DFT results

ZrH$_2$Cl + Cl⁺ + 2e⁻ channel in the electron ionization of gas-phase ZrH$_2$Cl$_2$; r²SCAN-D4//ωB97X-D3(BJ) (remark: not checked against measurements; a structure keeps a stray imaginary mode); reaction threshold energy from thermochemistry at 0 K 18.27 eV
hydrogenated amorphous carbon with 36 atomic percent hydrogen (simulated as C$_{96}$H$_{54}$), one triplet O2 molecule; r²SCAN on r²SCAN+rVV10 geometries (remark: not checked against measurements; the glass is a bond-switching model; the search can miss sites where the gas takes an electron or reacts; in some cells a lower path may be missing, or another electronic state may be lower, or the top is approximate, as no saddle converged); median percolation barrier for permeation through 5 glass cells, each measured from the free gas 1.55 eV; energy barrier for diffusion along the easiest path through the glass (highest point minus lowest-energy site, median of 5 supercells) 1.34 eV
Al$_2$Cu [I4/mcm], manganese-on-aluminum substitution; r²SCAN + defect scattering theory (remark: not checked against measurements; the functionals differ widely); isotropic average of the dilute-limit defect resistivity per at.% 5.22 μΩ cm per at.%; Δρ$_0$,a/c in the dilute limit 5.51 μΩ cm per at.%; out-of-plane (c-axis) residual resistivity per at.%, dilute limit 4.66 μΩ cm per at.%
α-GaN, fluorine interstitial, charge +1, atom: N with 1 F at 1.52 Å and 3 Ga at 1.96 to 2.00 Å, 1.5 Å from the defect; DFT (r2SCAN); ground-state Bader charge of N -0.81 e; Δq$_{Bader}$(N) relative to the pristine bulk 0.80 e
polar orthorhombic (Pca21) Hf0.5Zr0.5O2 with Mg on 3.12% of the cation sites and compensating vacancies on 1.56% of the O sites, (001) film at -2% biaxial strain, one quasi-random Zr16Hf15MgO63 cell, single domain, axis 1 the long one and 3 along the polarization as counted from fluorite; r²SCAN+rVV10 (remark: functionals disagree widely); clamped-ion piezoelectric coefficient e33 0.64 C/m2; e33 − e33^(0), with e33^(0) the clamped-ion term -1.29 C/m2
free pair of neutral silver and iodine atoms, lowest-energy electronic state found; scalar-relativistic r²SCAN; energy gap between the two lowest electronic configurations found at 0.35 Å 0.49 eV; energy gap between the two lowest electronic configurations found at 0.4 Å 0.45 eV; energy gap between the two lowest electronic configurations found at 0.45 Å 0.96 eV; energy gap between the two lowest electronic configurations found at 0.6 Å 0.35 eV; energy gap between the two lowest electronic configurations found at 0.7 Å 0.15 eV; energy gap between the two lowest electronic configurations found at 0.8 Å 0.10 eV
AlAu [P2$_1$/m], randomly distributed Au vacancies, 12% of Au sites, equivalent to 6.0 per 100 total lattice sites; DFT (PBEsol) (remark: the perfect host distorts too; a cell changed shape, which a film might not allow); rms displacement u$_{rms}$ of atoms from their lattice sites 0.21 Å; largest principal strain against the perfect crystal at equal volume (in any cell, uncertain by up to 2 points) 3.1 %
CoSi$_2$(111) surface reaction SiH$_3$N(CH$_3$)$_2$* → SiH$_2$N(CH$_3$)$_2$* + H* (Si-terminated slab, 16.1 at./nm² of preadsorbed Si), simulation cell of 1.12 nm² in the surface plane; RPBE//rev-vdW-DF2; transition-state energy relative to the gas-phase reactant 0.84 eV